HoK3O3 (C2/m, monoclinic) / DFT-HSE06 (remark: 4f levels left out) / computed E_gap 3.68 eV
V2TaCrO6 (R3, rhombohedral) / DFT-HSE06 / computed direct gap Eg^dir 2.00 eV / theoretical density 6.75 g/cm^3
Hf5Te3 (P6_3/mcm, hexagonal) / the learned potential PET-MAD, at its own relaxed structure and not DFT's / equilibrium volume predicted by a machine-learned interatomic potential 21.90 Å³/atom / ΔEf (MLIP-only relaxation) -0.338 eV/atom / distance to the convex hull for the structure optimised solely with a machine-learnt potential 318 meV atom⁻¹
Mg2ZrBr6 (P3m1) / r²SCAN+rVV10 / volume per atom 25.7 Å³/atom
CaGe2Cl4 (P-3m1, trigonal) / DFT-r2SCAN / volume per atom 29.4 Å³/atom
NbTiSi (P-62m, hexagonal) / DFT-PBE / computed E_gap 0.00 eV
MnZrH3 (Cmcm, orthorhombic) / DFT-PBE / E_f -0.31 eV/atom
Pb2FeC6N6 (P-3, trigonal) / r²SCAN+rVV10 / E_f 0.17 eV/atom